DFT results

With HSE06+rVV10 on r2SCAN+rVV10 geometries, we obtain for one Hf atom on a substrate-free 1T-HfS2 single layer with an isolated S vacancy in the upper atomic plane of S (remark: not checked against measurements) a barrier to pass through the sheet from where it lands (from above) of 2.44 eV and a barrier to pass through the sheet from where it lands (from below) of 2.85 eV.
Calculations on the reaction Al(EtCp)Cl2* → Al(EtCp)Cl* + Cl* on Al-terminated RuAl(100) with rev-vdW-DF2 (remark: the saddle has no imaginary mode on a rigid slab) yield a Al-Cl distance in the transition state (breaking bond) of 3.36 Å, a net Bader charge on the adsorbate in the transition state of -0.66 e and a zero-point correction to the forward barrier of 0.05 eV.
Calculations on S_{Si}-O_{i} in c-Si (charge +2, atom: Si with 1 O at 1.60 Å, 2 Si at 2.33 Å and 1 S at 2.37 Å, 1.6 Å from the defect) with PBEsol ΔSCF on r2SCAN geometries (remark: such values missed their lab check; one k-point can split like atoms by about 0.3 eV; the frozen core may make Si's shifts 10 to 20% too large; less sure, as charge may have moved towards the hole) yield a core-level Si 2p binding-energy shift (relative to the perfect crystal) of 1.98 eV.
Calculations on vanadium on the Ga site in zinc-blende GaAs in F-43m, no. 216 (uncharged, 2 unpaired e⁻) with PBEsol (partly with r2SCAN force constants) + T-matrix and Boltzmann transport (remark: the same calculation in r2SCAN missed its lab check; leaves out scattering by the defect's spin or reorientation; from a small supercell, whose images affect the defect strongly) yield a threshold defect concentration (lowering the lattice thermal conductivity at 300 K by 10%) of 2.9e+19 cm⁻³ and a threshold defect concentration (lowering the lattice thermal conductivity at 300 K by 50%) of 5.1e+20 cm⁻³.
Calculations on a C atom (in C3H6O; bonded to O and 2 C, and to O of the surface) of reacted acetone (inserted into a surface Si-O bond) on amorphous SiO2 bearing 4.1 OH groups per square nanometer (0.69 nm⁻² coverage) with r2SCAN ΔSCF on r2SCAN+rVV10 geometries (remark: its lab check passed, but had no case like this; one small patch, and a learned potential made the glass; the surface is metastable, as it has a lower form; other products may be lower) yield a core-level C 1s binding energy (from the vacuum level of the adsorbate-free surface, calibrated to one measured line) of 294.38 eV.
Calculations on a Cd_{C} center in 3C-SiC in F-43m, no. 216 with DFT (r2SCAN) yield a Bader charge of the Cd atom (defect charge +4) of 0.02 e and a Bader charge of the Cd atom (defect charge +3) of -0.01 e.
Calculations on an extra copper atom in amorphous hydrogenated silicon carbide (a-SiC:H) with H content of 42% (q = 0, ensemble mean over amorphous models, lowest-energy site in each) with PBEsol on r2SCAN geometries (remark: not checked against measurements; the glass is a bond-switching model) yield a solution energy (against bulk Cu) of 1.77 eV and a solution energy (against a free Cu atom) of -2.31 eV.
With r2SCAN+rVV10, we obtain for single Co atom on S-deficient freestanding monolayer GaS, one S atom removed from the top surface (remark: this method missed its lab check) a binding energy (at its deepest site, against the free atom, positive if bound) of 4.94 eV, an energy relative to the free atom (at the transition state for passing through) of -1.81 eV, an energy relative to bulk Co (at its deepest site) of -0.04 eV, an energy relative to bulk Co (at the transition state for passing through) of 3.09 eV, an energy relative to an adatom on the pristine sheet (at its deepest site) of -3.13 eV and an energy relative to an adatom on the pristine sheet (at the transition state for passing through) of 0.00 eV.
Calculations on Al2O3 in R-3c, no. 167 (α-Al2O3 structure type, biaxial tension, ε_xx = ε_yy, σ_zz = 0, z ⊥ (11-20)) with RPBE (remark: past the first instability in r2SCAN) yield a mean in-plane true stress (at 10% biaxial strain) of 26.5 GPa, a mean in-plane true stress (at 12% biaxial strain) of 26.8 GPa and a mean in-plane true stress (at 14% biaxial strain) of 25.9 GPa.
With B2GP-PLYP-D3(BJ)//ωB97X-D3(BJ), we obtain for the gas-phase dissociative ionization e⁻ + SiH2(OMe) → SiH(OMe)⁺ + H + 2 e⁻ (remark: not checked against measurements) a thermochemical threshold energy at 0 K of 10.59 eV.
With DFT (LDA), we obtain for polar orthorhombic (Pca21) Hf0.5Zr0.5O2 with Ti on 6.25% of the cation sites ((111) film at +1% biaxial strain, one quasi-random Hf15Zr15Ti2O64 cell, lowest unconstrained path found for polarization reversal in 32 formula units) (remark: not checked against measurements) a switching barrier of 45.2 meV per formula unit.
Calculations on one Zr atom on a free-standing trigonal-prismatic (1H) WS2 monolayer missing one S atom from its upper face (as adsorbed, bottom-side approach) with r2SCAN+rVV10 (remark: this method missed its lab check) yield a height above the sheet's mid-plane of -3.16 Å.